Calculated properties

RuO adsorbate on Ru(10-11) | rev-vdW-DF2 | shortest bond between an Ru atom of the adsorbate and an Ru atom of the surface 2.41 Å | minimum adsorbate–surface O–Ru distance 2.04 Å | intra-adsorbate Ru–O bond length 1.97 Å